Calculated properties

compound	system	functional	remark	Bader charge of Al (ground state) [e]	Bader charge of Al (with the core hole, counting its charge) [e]
amorphous Al2O3 with 7.2 F per nm²	surface Al atom (bonded to 5 O, and to F of the adsorbate; 5.5 Å below the adsorbate-free surface's top heavy atom) beside reacted HF (split into F (on Al) and H (on O)), coverage 0.90 per nm²	r2SCAN on r2SCAN+rVV10 geometries	one small patch, and a learned potential made the glass; the surface is metastable, as it has a lower form; other products may be lower	2.52	2.99